{"compound": "Ge2TeS", "space_group": "No. 123", "method": "MS2", "energy of mixing ΔE_mix (reference states: GeS and GeTe, both in space group Fm-3m) [meV per atom]": 97.86}
{"compound": "Ge4TeS3", "space_group": "No. 221", "method": "MS2", "remark": "doubtful: the cell and its end members may not have kept one structure", "energy of mixing ΔE_mix (reference states: GeS and GeTe, both in space group Fm-3m) [meV per atom]": 83.01}